First-principles data

[HSE06 on r2SCAN geometries] amorphous In-Ga oxide (In:Ga = 1:5), O atom (bonded to 3 Ga; 2.99 Å from the defect) (the higher in coupling of 2 such) at an O vacancy holding one H (charge +1; as H on metal; the missing O was bonded to 1 In and 2 Ga; nearest metals Ga at 2.0 Å, In at 2.1 Å, Ga at 3.0 Å, Ga at 3.1 Å and Ga at 3.6 Å) (remark: such values missed their lab check; a learned potential made the glass): C_Q (e²qQ/h) of ¹⁷O = 6.30 MHz
[r2SCAN] a-GaZnO (Ga:Zn = 5:1), O atom (bonded to 3 Ga and 1 Zn; to 3 Ga without the defect; 3.50 Å from the defect) at an O vacancy holding one H (charge +1; as H on metal; the missing O was bonded to 3 Ga; nearest metals Ga at 1.6 Å, Ga at 2.0 Å, Ga at 3.0 Å, Ga at 3.1 Å and Zn at 3.3 Å) (remark: such values missed their lab check; a learned potential made the glass; includes a lasting rearrangement of the glass): C_Q (e²qQ/h) of ¹⁷O = 3.94 MHz, quadrupolar asymmetry = 0.53
[r2SCAN] a-InGaO (In:Ga = 1:2), O atom (bonded to 3 Ga; 3.99 Å from the defect) at an O vacancy (charge 0; the missing O was bonded to 3 In and 1 Ga; nearest metals In at 1.7 Å, Ga at 2.1 Å, In at 2.3 Å, In at 2.4 Å and Ga at 3.0 Å) (remark: such values missed their lab check; a learned potential made the glass): C_Q (e²qQ/h) of ¹⁷O = 5.07 MHz, quadrupolar asymmetry = 0.13